ScSe3Y (Pnma) by r2SCAN+rVV10 → ρ 5.14 g/cc, decomposition energy (negative if stable) 6 meV per atom, atomisation energy per atom 5.41 eV per atom
NOTi3 (C2/m) by r2SCAN → ρ 5.16 g/cc, decomposition energy (negative if stable) 52 meV per atom, atomisation energy per atom 6.28 eV per atom, DOS at the Fermi level 0.59 per eV per atom